First-principles data

LDA gives tetragonal intermetallic Mg₄NiTl (I422, no. 97) a N(E) within ~0.2 eV of E_F of 0.400 states/eV per atom.
HSE06+D3(BJ) predicts that 1T-zirconium ditelluride has a calculated band-gap energy of 0.00 eV.
GGA-PBEsol predicts that hexagonal Ti₄AuSiN₂ (P6̄m2, no. 187) (remark: without LO-TO splitting) has a maximum zone-center phonon frequency (no LO-TO splitting) of 605 cm-1.
r²SCAN+SOC predicts that monoclinic Y₂ScIn₃Se₆ (yttrium scandium indium selenide) (C2/m, no. 12) has a cell volume per atom of 27.5 Å³/atom.
GGA-PBEsol predicts that tetragonal Hf₂TiTaN (hafnium titanium tantalum nitride) (P4/mmm, no. 123) has a lowest q = 0 optical phonon frequency ν_opt (minus sign if imaginary) of 117.3 cm-1.
HSE gives rhombohedral MgSc₂SnO₆ (magnesium scandium tin oxide) (R3, no. 146) a calculated band-gap energy of 5.58 eV.
r²SCAN+D3(BJ) gives Nb4S3Se5 (P3m1) (+1.2% uniaxial strain along [1-100]) (remark: without LO-TO splitting) a maximum zone-center phonon frequency (no LO-TO splitting) of 367 cm-1.
r²SCAN predicts that tetragonal intermetallic ScTi₂Fe₃ (P4/mmm, no. 123) has a unit-cell edge length a of 2.976 Å, a c-axis length of 9.035 Å, a density of 6.397 g/cm3, an average distance from each atom to its closest neighbor of 2.549 Å and an average distance d_avg from Ti to the 8 nearest atoms of 2.541 Å.